First-principles data

| Compound | Space group | Theory | Remark | Bulk modulus B [GPa] | lab value |
|---|---|---|---|---|---|
| Na2Mn2AsSb | P4mm, #99 | PET-OMat-S (machine-learned potential) | doubtful: it relaxed to a cell whose proportions differ from the given one's by over 8% | 38 | - |
| InB4As5 | R3m, #160 | SevenNet-l3i5 (machine-learned potential) | doubtful: it relaxed to a cell whose proportions differ from the given one's by over 8% | 87 | - |
| Mg2GeSiO6 | R3, #146 | MACE-MPA-0 (machine-learned potential) | - | 176 | - |
| ScYN2 | P4/mmm, #123 | PBEsol | - | 186 | - |
| Co2Pd2Fe | R3m, #160 | EAM (force field) | - | 173 | - |
| perovskite KZnF3 | Pm-3m | WC | - | 79 | bulk modulus = 79.97 GPa (perovskite, 295 K, adiabatic, ultrasonic pulse) |
| ZnGeN2 | R3m, #160 | PBE+D3 | - | 146 | - |
| Cu3Ge | Pm-3m, #221 | PBEsol | - | 148 | - |